orthorhombic Nb-V-Mo compound NbV6Mo [Amm2]
functional: r2SCAN
field gradient Vzz (Nb): 3.12 ×10²¹ V/m²
field gradient's asymmetry (Nb): 0.43
quadrupole coupling size (Nb): 24.2 MHz
highest NQR line (Nb): 3.97 MHz
field gradient Vzz (Mo): -1.24 ×10²¹ V/m²
field gradient's asymmetry (Mo): 0.27

CsK4AuAs2 [P63/mmc]
functional: r2SCAN+rVV10
quadrupole coupling size (As): 65.5 MHz
highest NQR line (As): 32.8 MHz

rhombohedral Sc-Pt-Al compound Sc2PtAl3 [R-3m]
functional: r2SCAN
states at the Fermi level per eV per atom of its element (Sc 3d): 1.19
states at the Fermi level per eV per atom of its element (Pt 5d): 0.25
states at the Fermi level per eV per atom of its element (Al 3p): 0.25

tetragonal Ti-Rh-Al compound TiRh3Al2 [P4/mmm]
functional: r2SCAN
remark: elastically unstable
elastic constant (C11): 168 GPa
elastic constant (C12): 267 GPa
elastic constant (C13): 167 GPa
elastic constant (C33): 333 GPa
elastic constant (C44): 96.0 GPa
elastic constant (C66): 114 GPa

cubic La-Ru-Al compound La5Ru3Al2 [I213]
functional: r2SCAN
elastic constant (C11): 116 GPa
elastic constant (C12): 50.3 GPa
elastic constant (C44): 18.8 GPa

Tl2TiGe3O9 [P63/m]
functional: r2SCAN
elastic constant (C11): 119 GPa
elastic constant (C12): 35.6 GPa
elastic constant (C13): 52.0 GPa
elastic constant (C33): 172 GPa
elastic constant (C44): 21.5 GPa

rhombohedral lithium thallium indium fluoride Li2TlInF6 [R-3]
functional: r2SCAN with spin–orbit coupling
valence spin splitting: 0.00 meV
valence spin splitting coefficient α: 0.00 eV Å
conduction spin splitting: 0.00 meV
conduction spin splitting coefficient α: 0.00 eV Å

orthorhombic La-Sn compound La2Sn5 [Cmmm]
functional: r2SCAN
bulk modulus: 55 GPa